Simulation summary

When ScCu2GaO4 (space group C2/m) is calculated with SevenNet-0+D3(BJ) (machine-learned potential), the bulk modulus is 140 GPa.